Calculations on Ge on Al's site next to Mg on Al's site in wurtzite AlN (P63mc) (in its lowest form at each charge) with HSEsol (remark: the pair may not be bound; not checked against measurements) yield a lowest principal value of the elastic dipole (positive if it expands the crystal) (charge -2, Fermi level at the valence band top) of 12.3 eV, a middle principal value of the elastic dipole (positive if it expands the crystal) (charge -2, Fermi level at the valence band top) of 22.3 eV and a highest principal value of the elastic dipole (positive if it expands the crystal) (charge -2, Fermi level at the valence band top) of 22.9 eV.
Calculations on an oxygen vacancy neighboring a zirconium atom occupying a silicon lattice site (V$_\text{O}$–Zr$_\text{Si}$) in alpha-quartz O$_2$Si (lowest-energy configuration for each charge state) with DD-r²SCAN (remark: the supercell may bias an open shell's anisotropy; not checked against measurements) yield a lowest principal value of the elastic dipole (positive if it expands the crystal) (charge -1, Fermi level at the valence band top) of -0.8 eV, a middle principal value of the elastic dipole (positive if it expands the crystal) (charge -1, Fermi level at the valence band top) of 5.4 eV and a highest principal value of the elastic dipole (positive if it expands the crystal) (charge -1, Fermi level at the valence band top) of 8.1 eV.
With DD-r²SCAN, we obtain for P on N's site next to interstitial Ga in wurtzite GaN (P63mc) (in its lowest form at each charge) (remark: not checked against measurements) a lowest principal value of the elastic dipole (positive if it expands the crystal) (charge +3, Fermi level at the valence band top) of 30.8 eV, a middle principal value of the elastic dipole (positive if it expands the crystal) (charge +3, Fermi level at the valence band top) of 39.0 eV and a highest principal value of the elastic dipole (positive if it expands the crystal) (charge +3, Fermi level at the valence band top) of 40.0 eV.
Calculations on Be on C's site next to interstitial C in C (Fd-3m) (in its lowest form at each charge) with r2SCAN meta-GGA (remark: the spin is unsure) yield a lowest principal value of the elastic dipole (positive if it expands the crystal) (charge -2, Fermi level at the valence band top) of 7.1 eV, a middle principal value of the elastic dipole (positive if it expands the crystal) (charge -2, Fermi level at the valence band top) of 42.8 eV and a highest principal value of the elastic dipole (positive if it expands the crystal) (charge -2, Fermi level at the valence band top) of 68.1 eV.
With HSE06 hybrid DFT, we obtain for a silicon atom occupying an yttrium lattice site neighboring a silicon atom occupying an yttrium lattice site (Si$_\text{Y}$–Si$_\text{Y}$) in cubic O$_3$Y$_2$ (lowest-energy configuration for each charge state) (remark: not checked against measurements) a lowest principal value of the elastic dipole (positive if it expands the crystal) (charge +2, Fermi level at the valence band top) of -30.8 eV, a middle principal value of the elastic dipole (positive if it expands the crystal) (charge +2, Fermi level at the valence band top) of -24.6 eV and a highest principal value of the elastic dipole (positive if it expands the crystal) (charge +2, Fermi level at the valence band top) of -14.7 eV.
With DD-r²SCAN, we obtain for a gallium vacancy neighboring a sulfur atom occupying an arsenic lattice site (V$_\text{Ga}$–S$_\text{As}$) in CuAu-I ordered As$_2$GaIn (atomically ordered alloy, global-minimum geometry for each charge state q) (remark: not checked against measurements) a lowest principal value of the elastic dipole (positive if it expands the crystal) (charge -1, Fermi level at the valence band top) of -9.4 eV, a middle principal value of the elastic dipole (positive if it expands the crystal) (charge -1, Fermi level at the valence band top) of -5.8 eV and a highest principal value of the elastic dipole (positive if it expands the crystal) (charge -1, Fermi level at the valence band top) of -1.8 eV.
Calculations on interstitial S in cubic Sc2O3 (Ia-3) (in the lowest form on its migration path) with HSE06 hybrid DFT (remark: a rival form or path lies close; not checked against measurements) yield a lowest principal value of the elastic dipole (positive if it expands the crystal) (charge +2, Fermi level at the valence band top) of 14.7 eV, a middle principal value of the elastic dipole (positive if it expands the crystal) (charge +2, Fermi level at the valence band top) of 17.5 eV and a highest principal value of the elastic dipole (positive if it expands the crystal) (charge +2, Fermi level at the valence band top) of 21.7 eV.
Calculations on Al on Hf's site next to Si on Hf's site in HfZrO4 (Pc) (an ordered alloy, in its lowest form at each charge) with DD-r²SCAN (remark: not checked against measurements) yield a lowest principal value of the elastic dipole (positive if it expands the crystal) (charge -1, Fermi level at the valence band top) of -12.9 eV, a middle principal value of the elastic dipole (positive if it expands the crystal) (charge -1, Fermi level at the valence band top) of 5.5 eV and a highest principal value of the elastic dipole (positive if it expands the crystal) (charge -1, Fermi level at the valence band top) of 12.0 eV.